{"formula": "Cu3GaAl2Se6", "sg": "C2, monoclinic", "case": "P replacing Se (P_{Se}) (site 4 of 6), 1 in 12", "xc": "HSE06 hybrid DFT", "remark": "doubtful: it includes the strain energy of another functional's geometry", "energy of substitution [eV]": 1.72}
{"formula": "orthorhombic SrSnO3", "sg": "Pnma, orthorhombic", "case": "Ba replacing Sr (Ba_{Sr}), 1 in 8", "xc": "r2SCAN meta-GGA", "energy of substitution [eV]": 0.34}
{"formula": "YSc2Pd4In", "sg": "R-3m, rhombohedral", "case": "Hf replacing Y (Hf_{Y}), 1 in 4", "xc": "MACE-MPA-0 (machine-learned potential)", "energy of substitution [eV]": 0.16}
{"formula": "Pd3In", "sg": "Pm-3m", "case": "Re substituting for Pd, 1 in 24", "xc": "MACE-MPA-0 (machine-learned potential)", "energy of substitution [eV]": 1.97}
{"formula": "Mn2Ta2O7", "sg": "C2/m, monoclinic", "case": "Hf replacing Ta (Hf_{Ta}), 1 in 6", "xc": "DFT (PBEsol)", "remark": "not the ground state", "energy of substitution [eV]": -0.93}
{"formula": "pyrochlore Sc2Si2O7", "sg": "Fd-3m", "case": "Cd substituting for Sc, 1 in 8", "xc": "r2SCAN meta-GGA", "energy of substitution [eV]": 8.37}
{"formula": "MgBi2O6", "sg": "P42/mnm", "case": "Fe substituting for Bi, 1 in 8", "xc": "vdW-DF2", "remark": "doubtful: it includes the strain energy of another functional's geometry", "energy of substitution [eV]": -0.12}
{"formula": "MgPt5Pd2", "sg": "C2/m, monoclinic", "case": "In replacing Pd (In_{Pd}), 1 in 8", "xc": "r2SCAN meta-GGA", "remark": "doubtful", "energy of substitution [eV]": -1.46}